| Formula | Space group | Case | Method | Elastic strain energy [meV/atom] | Average in-plane stress (tensile positive) [GPa] |
|---|---|---|---|---|---|
| CdSnO3 | R32 | +1% (11-20) biaxial strain | PBE+D3 | 1.537 | 1.776 |